DFT results

aluminum (Fm$\bar{3}$m), interstitial B paired with interstitial N, pair at 1.52 Å in a cell of 108 lattice sites, bridged by 3 host atoms, 6 Al in the first shell of B, 4 in that of N | PBEsol on rescaled r²SCAN geometries (remark: not checked against measurements; takes r2SCAN's k-mesh correction, which is too large for this functional) | binding energy (positive if they attract) -0.330 eV
InGaZnO$_{4}$ with an amorphous structure, In atom (with a share of the trapped electrons; neighbours O at 2.18, 2.18, 2.27 and 2.27 Å; H at 2.28 Å; nearest metal Zn at 2.86 Å; 1.87 Å from the defect) at an O vacancy holding one H (charge -1; as H on metal; the missing O was bonded to 1 In, 1 Ga and 1 Zn; nearest metals In at 1.9 Å, Ga at 2.1 Å, Zn at 2.1 Å, Ga at 2.8 Å and Ga at 3.2 Å) | LAK ΔSCF on r²SCAN geometries (remark: not checked against measurements; a learned potential made the glass; it may ionize in a larger cell; metals trap two of the electrons, and in HSE06 such forms are almost never as stable as charge +1; without the cell's charged background, about 0.2 eV higher per unit of positive charge) | core-level In 3d binding-energy shift (relative to its element's mean in the defect-free film) -1.03 eV
Si(nPr)Cl3 adsorbed on TiN(111), with a full layer of O in the places of the next N, and H on one O in three, molecular adsorption, coverage 1.08 nm⁻² | rev-vdW-DF2 (remark: not checked against measurements; an idealized termination) | adsorption energy (negative if bound) -0.68 eV
2-atom Ni cluster on H-covered Si(100)-(2×1), each dimer atom bearing one H, best structure found, including reacted configurations | r²SCAN+rVV10 (remark: this method missed its lab check; an atom lies within the surface; it reacts with the surface, and a lower structure may well be missing) | binding energy per atom against isolated adatoms (positive if bound) 0.02 eV | energy per atom relative to the bulk metal 0.65 eV | binding energy per atom against free atoms (positive if bound) 4.20 eV
gas-phase reaction ReCp(CO)2(PH3) → ReCp(CO)(PH3) + CO | PBE0-D3(BJ) (remark: not checked against measurements; a ground state's spin is unsure) | bond dissociation enthalpy at 298 K 314.2 kJ/mol | reaction entropy at 298 K and 1 bar 158 J/(mol K)
the gas-phase dissociation MoOF2 → MoOF + F | ωB97M-V//ωB97X-D3(BJ) (remark: not checked against measurements) | bond dissociation energy at 0 K 5.58 eV
the reaction SiH* → H* + Si* on Si-terminated MnP-type RhSi(011) (axes b < a < c) | harmonic transition-state theory on optB88-vdW//rev-vdW-DF2 (remark: the same calculation in rev-vdW-DF2 missed its lab check on barriers) | log10 of the forward rate constant in s⁻¹ (200 °C) 9.4 | log10 of the forward rate constant in s⁻¹ (300 °C) 10.1 | log10 of the forward rate constant in s⁻¹ (400 °C) 10.5 | log10 of the backward rate constant in s⁻¹ (300 °C, per site at unit coverages) 7.7
SiH* → H* + Si* on CO-precovered Rh(111) (7.9 CO/nm²), lateral cell area: 1.01 nm² | rev-vdW-DF2 (remark: this method missed its lab check on clean surfaces' barriers; the barrier may be too high, as the path starts above the reactants' lowest state) | activation barrier from the adsorbed reactant 0.47 eV | reverse activation barrier from the separately adsorbed products 0.33 eV
gas-phase dissociative ionization e⁻ + MeSH → SMe + H⁺ + 2 e⁻, parent molecule: methanethiol | PBE0-D3(BJ)//ωB97X-D3(BJ) (remark: not checked against measurements) | thermochemical threshold energy at 0 K 17.18 eV
gas-phase reaction ZnMe(vinyl) → ZnHMe + C2H2 | transition-state theory on PBE0-D3(BJ) (remark: not checked against measurements) | log10 of the high-pressure rate constant in s⁻¹ (200 °C) -13.4 | log10 of the high-pressure rate constant in s⁻¹ (300 °C) -8.7 | log10 of the high-pressure rate constant in s⁻¹ (400 °C) -5.4
adsorbed H$_{2}$ on Si-terminated CoSi$_{2}$(111) carrying 8.1 pre-adsorbed Cl per nm², lateral cell area: 1.12 nm² | rev-vdW-DF2 (remark: this method missed its lab check on clean surfaces; the surface itself rearranges) | adsorption energy (negative if bound) -0.04 eV | change in adsorption energy from the clean surface (positive if weaker) 0.01 eV
polar orthorhombic (Pca21) HfO$_{2}$ with Lu on 12.5% of the cation sites and compensating vacancies on 3.12% of the O sites, cell and ions relaxed to zero stress, single Hf$_{28}$Lu$_{4}$O$_{62}$ SQS cell | DFT-HSE06 (remark: not checked against measurements) | lattice constant a 5.247 Å | lattice constant b 5.064 Å | lattice constant c 5.112 Å
TaC (Fm-3m), Co migration by the vacancy mechanism, on C's site, paired with a vacancy of C | PBEsol on r²SCAN geometries (remark: not checked against measurements) | solute-vacancy binding energy (positive if they attract) 0.08 eV
ZrO$_{2}$:(In,Nb) in the polar Pca2₁ phase, on 12.5% and 12.5% of cation sites respectively, no applied stress, random alloy modelled by one Zr$_{24}$In$_{4}$Nb$_{4}$O$_{64}$ SQS, single-domain, axis convention: 1 the longest axis, 3 parallel to P on the fluorite-referenced branch | r²SCAN+rVV10 (remark: not checked against measurements) | piezoelectric constant e33 -1.93 C/m² | piezoelectric constant e31 -2.74 C/m² | piezoelectric constant e32 -2.15 C/m² | piezoelectric constant e15 -0.39 C/m² | piezoelectric constant e24 0.73 C/m²
hydroxylated (0001) surface of hexagonal La$_{2}$O$_{3}$ with 10.0 OH groups per nm², N atom (in C6H16HfN2; bonded to 2 C and Hf; one of 2 alike) of the adsorbed product of the step O-H* + O-Hf(NEtMe)3* → (O)2Hf(NEtMe)2* + HNEtMe (earlier: Hf(NEtMe)4 binds at O-H and loses NEtMe as HNEtMe), coverage 0.83 × 10¹⁴ cm⁻² | r²SCAN ΔSCF on r²SCAN+rVV10 geometries (remark: its lab check passed, but had no case like this; one of several forms of this termination; the surface is metastable, as it has a lower form; the product may have lower forms; a little less sure, as it converged slowly) | core-level N 1s binding energy (from the vacuum level of the adsorbate-free surface, calibrated to one measured line) 400.97 eV
cyclo[CCCHCHCH] adsorbed on Si/Ti-terminated C54-TiSi2(131) (axes a < b < c) | RPBE//rev-vdW-DF2 (remark: the same calculation in rev-vdW-DF2 missed its lab check) | formation energy (against CH4(g) and H2(g)) 6.14 eV